| compound | symmetry | theory | remark | formation energy referenced to the Pmm2 phases of Cd$_3$ZnS$_4$ and Cd$_3$ZnTe$_4$ [meV per atom] |
|---|---|---|---|---|
| orthorhombic ZnCd$_3$Te$_3$S | Pmm2 | rSCAN | doubtful: it includes the strain energy of another functional's geometry | 38.97 |